DFT results

According to r2SCAN+rVV10, Fr2U3S6 (space group C2/m) has a main component Vzz of the EFG tensor at Fr of -31.3 ×10²¹ V/m² and an electric field gradient asymmetry η at the francium nucleus of 0.00. According to DFT (r2SCAN), La3Pd7Ge4 (space group C2/m) has a mean net atomic charge of La from Bader analysis of 1.56 e, a mean net atomic charge of Pd from Bader analysis of -0.56 e and a mean net atomic charge of Ge from Bader analysis of -0.19 e. According to r2SCAN+rVV10 shifted to the HSE06 gap, triclinic C20H14ClNO2 (space group P-1, #2) has a 589 nm refractive index along an indicatrix axis inclined at 17° to a of 1.74, a refractive index n at 23° from [010] (λ = 589 nm) of 1.97 and a refractive index at 589 nm at 38° to the c axis of 2.34. According to DFT (r2SCAN), cubic Lu2CrH6 (space group Fm-3m, #225) has a number of electrons in occupied 1s states per H atom of 1.1 and a normalized first moment of the occupied H 1s projected density of states about the VBM of -4.99 eV. According to r2SCAN shifted to the HSE06 gap, Rb2PdF6 (space group P63mc) has a static index of refraction (electronic only) of 1.61, a high-frequency dielectric constant ε∞ of 2.59, a refractive index at 589 nm of 1.63, a birefringence Δn at long wavelengths of 0.012, a double refraction for 589 nm light of 0.012 and a νd of 36. At the r2SCAN+U+rVV10 level, cubic Tl2MnCl6 (space group Fm-3m, #225) shows an absolute value of the spin moment μS at the Mn site (SOC included) of 3.12 μB. According to r2SCAN+rVV10, tetragonal Ba2YAg3Bi4 (space group P-4m2, #115) has a real part of the dielectric function at 633 nm of 5.6 and an Im(ε) at 633 nm of 14. According to DFT (r2SCAN), Zr6SnN (space group R-3) has an average volume per atom of 20.6 Å³ per atom.